We ran PBEsol on tetragonal Ni5Pd4 (I4/mmm, #139) and found that its unit-cell edge length a is 7.754 angstrom, its c lattice constant is 3.705 angstrom, its density ρ is 10.72 g cm⁻³, its mean nearest-neighbor separation is 2.492 angstrom and its min. internuclear distance is 2.490 angstrom.
We ran TASK on Mg6AgAl (Fmmm) and found that its DOS near EF (about ±0.4 eV) is 0.333 states/eV per atom.
We ran r²SCAN+D3(BJ) on a sheet of trigonal PdPtTe3Se (P3m1, #156) (3-layer) and found that its cleavage energy Ecl is 0.8 J/m².
We ran PBEsol on RbCrF6 (R-3) and found that its net magnetic moment μ is 0.1 μB per atom.